ωB97X-D3(BJ) run on gaseous Ni(OH)⁻, triplet, anion of: hydroxonickel (remark: a ground state's spin is unsure) finished: zero-point vibrational energy = 0.308 eV
ωB97X-D3(BJ) run on gaseous Ta(CF3)Cl4⁻, doublet, anion of: tetrachloro(trifluoromethyl)tantalum finished: zero-point vibrational energy = 0.473 eV
ωB97X-D3(BJ) run on gaseous MoOBr⁻, triplet, anion of: bromooxomolybdenum (remark: a ground state's spin is unsure) finished: zero-point vibrational energy = 0.084 eV
ωB97X-D3(BJ) run on gaseous TaH2F3⁺, doublet, rearranged, cation of: trifluorodihydridotantalum finished: zero-point vibrational energy = 0.563 eV, lowest harmonic wavenumber ν̃_min = 120 1/cm, highest vibrational frequency in the harmonic approximation = 4136 1/cm
ωB97X-D3(BJ) run on gaseous TiI4⁺, doublet, cation of: titanium tetraiodide finished: zero-point vibrational energy = 0.094 eV, lowest harmonic wavenumber ν̃_min = 40 1/cm, highest vibrational frequency in the harmonic approximation = 409 1/cm
ωB97X-D3(BJ) run on gaseous AsF4⁻, singlet, anion of: arsenic tetrafluoride finished: zero-point vibrational energy = 0.219 eV, lowest harmonic wavenumber ν̃_min = 155 1/cm, highest vibrational frequency in the harmonic approximation = 668 1/cm
ωB97X-D3(BJ) run on gaseous SnMe3(OPh)⁺, doublet, cation of: trimethyl(phenoxo)tin finished: zero-point vibrational energy = 5.547 eV
ωB97X-D3(BJ) run on gaseous Rh(MeCp)(CO)2⁺, doublet, cation of: dicarbonyl(methylcyclopentadienyl)rhodium finished: zero-point vibrational energy = 3.530 eV
ωB97X-D3(BJ) run on gaseous Mo(NtBu)Cl2⁺, doublet, cation of: (tert-butylimido)dichloromolybdenum finished: zero-point vibrational energy = 3.543 eV
ωB97X-D3(BJ) run on gaseous MoOClI, name: chloroiodooxomolybdenum finished: zero-point vibrational energy = 0.134 eV
ωB97X-D3(BJ) run on gaseous SnMe2(OMe)⁺, singlet, cation of: methoxodimethyltin finished: zero-point vibrational energy = 3.126 eV
ωB97X-D3(BJ) run on gaseous BH3(SMe2), name: (dimethyl sulfide)trihydridoboron finished: zero-point vibrational energy = 2.943 eV
ωB97X-D3(BJ) run on gaseous AsO(OH), name: hydroxooxoarsenic finished: zero-point vibrational energy = 0.457 eV
ωB97X-D3(BJ) run on gaseous SeHCl, name: chlorohydridoselenium finished: zero-point vibrational energy = 0.232 eV
ωB97X-D3(BJ) run on gaseous Al(iBu)Cl2, name: dichloro(isobutyl)aluminium finished: zero-point vibrational energy = 3.416 eV
ωB97X-D3(BJ) run on gaseous SiHF2⁺, singlet, cation of: difluorosilyl radical finished: zero-point vibrational energy = 0.386 eV
ωB97X-D3(BJ) run on gaseous CuCl(py)⁺, doublet, cation of: chloro(pyridine)copper finished: zero-point vibrational energy = 2.535 eV
ωB97X-D3(BJ) run on gaseous InMe2F⁻, doublet, anion of: fluorodimethylindium finished: zero-point vibrational energy = 1.919 eV
ωB97X-D3(BJ) run on gaseous Li(OH)⁻, doublet, anion of: hydroxolithium (remark: more diffuse functions might bind the anion more) finished: zero-point vibrational energy = 0.334 eV
ωB97X-D3(BJ) run on gaseous Sn(OH)⁻, triplet, anion of: hydroxotin finished: zero-point vibrational energy = 0.314 eV
ωB97X-D3(BJ) run on gaseous TeMe(SiH3)⁻, doublet, in loosely held pieces, anion of: methyl(silyl)tellurium finished: zero-point vibrational energy = 1.533 eV
ωB97X-D3(BJ) run on gaseous NiHF, name: fluorohydridonickel finished: zero-point vibrational energy = 0.181 eV
ωB97X-D3(BJ) run on gaseous GaH3(OMe2)⁺, doublet, cation of: (dimethyl ether)trihydridogallium finished: zero-point vibrational energy = 2.729 eV
ωB97X-D3(BJ) run on gaseous Sc(OMe)2⁻, singlet, anion of: dimethoxoscandium finished: zero-point vibrational energy = 2.214 eV